Calculated properties

r²SCAN+rVV10 run on wurtzite AlN with 8.33% La on the cation sublattice, (0001) film, +1% epitaxial strain, one Al₄₄La₄N₄₈ SQS supercell, single-domain state finished: clamped-ion piezoelectric constant e33 = -0.48 C/m2, ionic contribution to the piezoelectric coefficient e33 = 2.18 C/m2, frozen-ion elastic constant C33 = 415 GPa
rev-vdW-DF2 run on SiF₂ on Ni/Si-terminated NiSi(111) (remark: some starts fell apart, so it may be short-lived) finished: d_min(Si_ads-Si_surf) = 2.37 Å, fluorine–silicon bond length in the adsorbate = 1.61 Å